DFT results

Ti₂Ni₅Mg₁₂O₂₁ (C2) by hybrid DFT (HSE06) → calculated band gap 4.30 eV